Q: What does DFT (LDA) give for a bromine-for-oxygen substitution (site 1 of 4) in Ba2TiO4 [P2_1/c] (1 of 16 replaced)?
A: The net spin magnetic moment per cell is 1 μ_B and the largest local spin magnetic moment μ_spin is 0.324 μ_B.

Task: estimate the vdW-DF-cx+U+SOC result for a titanium-for-tantalum substitution (5-fold site) in KTaO3 [C2/m] (25% Ti doping).
Answer: net spin magnetic moment per cell 0.999 μ_B, largest local spin magnetic moment μ_spin 0.261 μ_B and maximum absolute site-resolved orbital moment m_orb 0.002 μ_B

Q: What does DFT-PBEsol give for a neutral Y vacancy in Rb2KYF6 [P21/c] (40-atom cell)?
A: The net spin magnetic moment per cell is 3 μ_B and the largest local spin magnetic moment μ_spin is 0.561 μ_B.

Task: estimate the DFT-PBEsol result for an antimony-for-lithium substitution in ferroelectric LiNbO3 [R3c] (1 of 8 replaced) (remark: doubtful: the moment doesn't fit the electron count, so bands are partly filled on this k-mesh).
Answer: net spin magnetic moment per cell 0.722 μ_B and largest local spin magnetic moment μ_spin 0.085 μ_B

Q: What does AM05 give for a neutral In vacancy (site 8 of 8) in In8P3As2Sb3 [Cm] (48-atom cell) (remark: doubtful)?
A: The net spin magnetic moment per cell is 0.002 μ_B and the largest local spin magnetic moment μ_spin is 0.000 μ_B.

Q: What does DFT-PBEsol give for a neutral oxygen monovacancy in K2H2MnOF5 [P2_1/m] (44-site supercell) (remark: not the ground state)?
A: The net spin magnetic moment per cell is 16 μ_B and the largest local spin magnetic moment μ_spin is 3.329 μ_B.

Task: estimate the DFT-r2SCAN result for N substituting for O (3-fold site) in BaHfV2O8 [P-3m1] (4.17% N).
Answer: net spin magnetic moment per cell 1 μ_B and largest local spin magnetic moment μ_spin 0.616 μ_B

Task: estimate the DFT (LDA) result for Te substituting for I in a sheet of RhClI2 (1 in 16).
Answer: net spin magnetic moment per cell 1 μ_B and largest local spin magnetic moment μ_spin 0.574 μ_B

Task: estimate the rVV10 result for an osmium-for-manganese substitution (8-fold site) in VMn2Se3 [Pm] (1 of 8 replaced) (remark: doubtful: the moment doesn't fit the electron count, so bands are partly filled on this k-mesh).
Answer: net spin magnetic moment per cell 2.186 μ_B and largest local spin magnetic moment μ_spin 3.003 μ_B

Task: estimate the DFT-r2SCAN result for a sulfur-for-bromine substitution (site 2 of 2) in ScTl2InBr6 [R3] (1 of 18 replaced).
Answer: net spin magnetic moment per cell 1 μ_B and largest local spin magnetic moment μ_spin 0.252 μ_B

Task: estimate the MS0 result for an iron-for-titanium substitution (site 1 of 2) in BaTiO3 [C222_1] (1 of 6 replaced).
Answer: net spin magnetic moment per cell 2 μ_B and largest local spin magnetic moment μ_spin 1.667 μ_B

Task: estimate the SOGGA11 result for an indium-for-germanium substitution in YMnGeO5 [P-1] (1 of 4 replaced).
Answer: net spin magnetic moment per cell 1 μ_B and largest local spin magnetic moment μ_spin 3.518 μ_B